DFT-r2SCAN run on monoclinic YPd₈P₂ (No. 12) finished: unscreened Drude plasma energy = 3.56 eV, smallest principal Drude plasma energy ħω_p = 3.26 eV, LSPR quality factor −ε′/ε″ (λ = 633 nm) = 0.38, solar energy absorption of an opaque layer = 38 %, visible light transmittance of a 10 nm film = 26 %, spectral width of the indefinite-permittivity range = 0.00 eV
DFT-r2SCAN run on Hf2Zr3TaN6 (C2/m) finished: unscreened Drude plasma energy = 7.66 eV, smallest principal Drude plasma energy ħω_p = 7.16 eV, ħω of the lowest plasmon = 3.58 eV, width of the transparency window above the plasmon = 0.00 eV, LSPR quality factor −ε′/ε″ (λ = 633 nm) = 5.1, solar energy absorption of an opaque layer = 12 %
DFT-r2SCAN run on Pd2TiGe (I4/mmm) finished: unscreened Drude plasma energy = 2.05 eV, ħω of the lowest plasmon = 13.44 eV, solar energy absorption of an opaque layer = 44 %, visible light transmittance of a 10 nm film = 17 %, spectral width of the indefinite-permittivity range = 0.00 eV, mean interband ε″ (800–2500 nm) = 36
DFT-r2SCAN run on tetragonal CaPd₂Al₄ (No. 136) finished: unscreened Drude plasma energy = 4.67 eV, smallest principal Drude plasma energy ħω_p = 4.59 eV, ħω of the lowest plasmon = 14.61 eV, LSPR quality factor −ε′/ε″ (λ = 633 nm) = 0.57, solar energy absorption of an opaque layer = 31 %, visible light transmittance of a 10 nm film = 24 %
DFT-r2SCAN run on Ag5GaAl6 (C2/m) finished: unscreened Drude plasma energy = 6.64 eV, smallest principal Drude plasma energy ħω_p = 5.66 eV, ħω of the lowest plasmon = 13.23 eV, LSPR quality factor −ε′/ε″ (λ = 633 nm) = 1.0, solar energy absorption of an opaque layer = 21 %, visible light transmittance of a 10 nm film = 19 %
DFT-r2SCAN run on tetragonal YMg₃Pd₁₂ (No. 123) finished: unscreened Drude plasma energy = 4.37 eV, smallest principal Drude plasma energy ħω_p = 3.89 eV, LSPR quality factor −ε′/ε″ (λ = 633 nm) = 0.05, solar energy absorption of an opaque layer = 38 %, visible light transmittance of a 10 nm film = 25 %, spectral width of the indefinite-permittivity range = 0.00 eV
DFT-r2SCAN run on tetragonal Ti₂Te (No. 139) finished: unscreened Drude plasma energy = 4.31 eV, smallest principal Drude plasma energy ħω_p = 4.05 eV, ħω of the lowest plasmon = 18.83 eV, solar energy absorption of an opaque layer = 46 %, visible light transmittance of a 10 nm film = 21 %, spectral width of the indefinite-permittivity range = 0.00 eV
DFT-r2SCAN run on Sr3In2Sn2 (Immm) finished: unscreened Drude plasma energy = 2.40 eV, smallest principal Drude plasma energy ħω_p = 1.08 eV, ħω of the lowest plasmon = 10.91 eV, interband absorption edge = 0.54 eV, solar energy absorption of an opaque layer = 56 %, visible light transmittance of a 10 nm film = 23 %